{"compound": "Hf3Ru4N7", "space_group": "C2/m", "method": "DFT-PBEsol", "density of states N(E) averaged over approximately E_F ± 0.4 eV [states/eV per atom]": 0.563}
{"compound": "TiTaO4", "space_group": "P2/c", "method": "r2SCAN+rVV10", "density of states N(E) averaged over approximately E_F ± 0.4 eV [states/eV per atom]": 0.282, "degree of spin polarisation around E_F [%]": 93.62, "highest spin moment of any atom [μB]": 0.836}
{"compound": "TiMoIrO₉", "space_group": "P4mm", "method": "DFT-HSE06", "remark": "doubtful: the cell isn't fully relaxed", "density of states N(E) averaged over approximately E_F ± 0.4 eV [states/eV per atom]": 0.131, "highest spin moment of any atom [μB]": 0.851}
{"compound": "Li₄MnNiGe₂S₈", "space_group": "Amm2", "method": "DFT-PBEsol", "density of states N(E) averaged over approximately E_F ± 0.4 eV [states/eV per atom]": 0.366, "degree of spin polarisation around E_F [%]": -13.85, "highest spin moment of any atom [μB]": 4.121}